Computed values

compound  space group  case  method  remark  energy of substitution [eV]
trigonal InSb  P3m1  Si substituting for Sb, 1 in 18  DFT (PBEsol)  doubtful  0.94
tetragonal BaH5O3Cl  P4/nmm  Y substituting for Ba, 1 in 4  HSE06+D3(BJ)  doubtful: it includes the strain energy of another functional's geometry  2.90
monoclinic AsS2  P21  Ga substituting for S (site 3 of 8), 1 in 16  r2SCAN meta-GGA  doubtful: it includes the strain energy of another functional's geometry  0.58
tetragonal ordered Ba0.5Sr0.5AgTeF  P4mm  S substituting for F, 1 in 8  PET-MAD-S 1.6 (machine-learned potential)  -  4.73
hexagonal HfZrCTe  P63mc  I substituting for Te, 1 in 8  BEEF-vdW  doubtful: it includes the strain energy of another functional's geometry  0.88
Zn2SnSiP4  I-4  Se substituting for P, 1 in 16  SCAN+rVV10  doubtful: it includes the strain energy of another functional's geometry  0.72
keatite (SiO2)  P43212  Fe substituting for Si (site 1 of 2), 1 in 12  r2SCAN meta-GGA  doubtful  6.35
monoclinic GaAl7N7As  Pm  In substituting for Al (site 1 of 7), 1 in 14  HSE06 hybrid DFT  -  2.86
monoclinic V5As3  C2/c  Ge substituting for As (next to 2 As and 8 V), 1 in 12  DFT (PBEsol)  -  -0.23
C15 TiCo2  -  Au substituting for Co, 1 in 16  PET-OMat-S (machine-learned potential)  -  0.68
SnSbTe3  P21/m  P substituting for Sb, 1 in 8  r2SCAN meta-GGA  doubtful: it includes the strain energy of another functional's geometry  0.81
cubic Sc4Rh7Ge6  Im-3m  Ga substituting for Ge, 1 in 12  HSE06 hybrid DFT  -  0.36
Cu6ZnO8  Fm-3m  Mn substituting for Zn, 1 in 4  r2SCAN+rVV10  doubtful: it includes the strain energy of another functional's geometry  -1.95
orthorhombic La2Rh3PtP4  C222  Ru substituting for Rh (4-fold site), 1 in 9  r2SCAN meta-GGA  doubtful: it includes the strain energy of another functional's geometry  0.25
tetragonal Fe2B  I4/mcm  Pd substituting for Fe, 1 in 16  DFT (PBEsol)  -  1.11
rhombohedral KNbO3  R3m  Ag substituting for Nb, 1 in 7  MACE-MPA-0 (machine-learned potential)  -  11.89